Calculated properties

compound & case & method & remark & thermodynamic transition level ε(+1/0) relative to the β-Ga2O3 VBM [eV] \\
\hline
interstitial H defect near the a-SiO2/β-Ga2O3 interface with (010) orientation & 3.4 Å from interface 1 in a-SiO2, bonded to 1 O for q = +1 and to 1 Si for q = -1 & HISS & one site in one model; one charge is only metastable; its depth differs with its charge; the same calculation in HSE06 missed its lab check & 6.59 \\